- germanium monosulfide in P21/m: r2SCAN+rVV10 mean net atomic charge of Ge from Bader analysis 0.82 e, mean net atomic charge of S from Bader analysis -0.82 e
- ScZr3Al8 in R3m: r²SCAN mean net atomic charge of Sc from Bader analysis 1.37 e, mean net atomic charge of Zr from Bader analysis 0.94 e, mean net atomic charge of Al from Bader analysis -0.52 e
- FeCo4Ir in P4/mmm: r²SCAN mean net atomic charge of Fe from Bader analysis 0.26 e, mean net atomic charge of Co from Bader analysis 0.09 e, mean net atomic charge of Ir from Bader analysis -0.61 e
- TiV2Sn in P42/mmc: r²SCAN mean net atomic charge of Ti from Bader analysis 0.83 e, mean net atomic charge of V from Bader analysis 0.31 e, mean net atomic charge of Sn from Bader analysis -1.44 e
- CsVH2Cl8 in C2/m: r2SCAN+rVV10 mean net atomic charge of Cs from Bader analysis 0.89 e, mean net atomic charge of V from Bader analysis 2.01 e, mean net atomic charge of H from Bader analysis 0.38 e, mean net atomic charge of Cl from Bader analysis -0.46 e
- NaSrPaO4 in Imma: r²SCAN mean net atomic charge of Na from Bader analysis 0.90 e, mean net atomic charge of Sr from Bader analysis 1.59 e, mean net atomic charge of Pa from Bader analysis 2.87 e, mean net atomic charge of O from Bader analysis -1.34 e
- KTlNpCl6 in P-31c: r2SCAN+U mean net atomic charge of K from Bader analysis 0.88 e, mean net atomic charge of Tl from Bader analysis 0.81 e, mean net atomic charge of Np from Bader analysis 2.36 e, mean net atomic charge of Cl from Bader analysis -0.68 e
- MnTa2O6 in Pbcn: r2SCAN+U mean net atomic charge of Mn from Bader analysis 1.62 e, mean net atomic charge of Ta from Bader analysis 2.99 e, mean net atomic charge of O from Bader analysis -1.27 e
- Sc2ZnC in P63/mmc: r²SCAN mean net atomic charge of Sc from Bader analysis 1.62 e, mean net atomic charge of Zn from Bader analysis -1.01 e, mean net atomic charge of C from Bader analysis -2.23 e
- Li2PbNiO4 in Imma: r2SCAN+U mean net atomic charge of Li from Bader analysis 0.91 e, mean net atomic charge of Pb from Bader analysis 2.03 e, mean net atomic charge of Ni from Bader analysis 1.28 e, mean net atomic charge of O from Bader analysis -1.28 e
- Cs3Ag2PuBr9 in P-3m1: r2SCAN+U mean net atomic charge of Cs from Bader analysis 0.88 e, mean net atomic charge of Ag from Bader analysis 0.60 e, mean net atomic charge of Pu from Bader analysis 1.97 e, mean net atomic charge of Br from Bader analysis -0.64 e
- UCuPO in P4/nmm: r²SCAN mean net atomic charge of U from Bader analysis 2.20 e, mean net atomic charge of Cu from Bader analysis 0.21 e, mean net atomic charge of P from Bader analysis -1.13 e, mean net atomic charge of O from Bader analysis -1.29 e
- Hf3Pd12Ga in P4/mmm: r²SCAN mean net atomic charge of Hf from Bader analysis 1.85 e, mean net atomic charge of Pd from Bader analysis -0.52 e, mean net atomic charge of Ga from Bader analysis 0.65 e
- Sc4GaSnC2 in P-6m2: r²SCAN mean net atomic charge of Sc from Bader analysis 1.65 e, mean net atomic charge of Ga from Bader analysis -1.19 e, mean net atomic charge of Sn from Bader analysis -0.99 e, mean net atomic charge of C from Bader analysis -2.22 e
- Fr2RbCmCl6 in Fm-3m: r2SCAN+rVV10 mean net atomic charge of Fr from Bader analysis 0.91 e, mean net atomic charge of Rb from Bader analysis 0.84 e, mean net Bader charge per curium atom 2.04 e, mean net atomic charge of Cl from Bader analysis -0.78 e
- KBiO2 in C2/c: r²SCAN mean net atomic charge of K from Bader analysis 0.84 e, mean net atomic charge of Bi from Bader analysis 1.71 e, mean net atomic charge of O from Bader analysis -1.27 e
- RbNaTcF6 in P-31c: r²SCAN mean net atomic charge of Rb from Bader analysis 0.94 e, mean net atomic charge of Na from Bader analysis 0.91 e, mean net atomic charge of Tc from Bader analysis 2.41 e, mean net atomic charge of F from Bader analysis -0.71 e
- W4Cr5 in I4/mmm: r²SCAN mean net atomic charge of W from Bader analysis -0.31 e, mean net atomic charge of Cr from Bader analysis 0.25 e
- Nb2IrGa in Pmmm: r²SCAN mean net atomic charge of Nb from Bader analysis 0.90 e, mean net atomic charge of Ir from Bader analysis -1.44 e, mean net atomic charge of Ga from Bader analysis -0.35 e
- Sr4CaYCu4Ga2O14 in C2: r²SCAN mean net atomic charge of Sr from Bader analysis 1.61 e, mean net atomic charge of Ca from Bader analysis 1.58 e, mean net atomic charge of Y from Bader analysis 2.23 e, mean net atomic charge of Cu from Bader analysis 1.12 e, mean net atomic charge of Ga from Bader analysis 1.84 e, mean net atomic charge of O from Bader analysis -1.32 e
- Cs4AuSe in I41/amd: r²SCAN mean net atomic charge of Cs from Bader analysis 0.67 e, mean net atomic charge of Au from Bader analysis -1.16 e, mean net atomic charge of Se from Bader analysis -1.51 e
- FrPdTe in C2/m: r2SCAN+rVV10 mean net atomic charge of Fr from Bader analysis 0.76 e, mean net atomic charge of Pd from Bader analysis -0.27 e, mean net atomic charge of Te from Bader analysis -0.49 e
- Y2Zn3Ge in Fmmm: r²SCAN mean net atomic charge of Y from Bader analysis 1.64 e, mean net atomic charge of Zn from Bader analysis -0.65 e, mean net atomic charge of Ge from Bader analysis -1.34 e
- La12Ni2Ir5 in C2/m: r²SCAN mean net atomic charge of La from Bader analysis 1.16 e, mean net atomic charge of Ni from Bader analysis -1.38 e, mean net atomic charge of Ir from Bader analysis -2.24 e